Simulation summary

Task: estimate the DFT (r2SCAN) result for a Zn atom occupying a Mo lattice site in WC-type MoP (1 in 27).
Answer: lattice parameter a 3.244 angstrom, c 3.181 angstrom, mean dopant–neighbour distance over the 6 closest atoms 2.518 angstrom and ΔV_atom/V_atom 0.514 %

Task: estimate the DFT (r2SCAN) result for a Pb atom occupying an In lattice site in Ba₂In₂O₅ [C2/c] (1 in 8).
Answer: lattice parameter a 10.46 angstrom, b 6.004 angstrom, c 10.46 angstrom, mean dopant–neighbour distance over the 5 closest atoms 2.232 angstrom and ΔV_atom/V_atom 1.313 %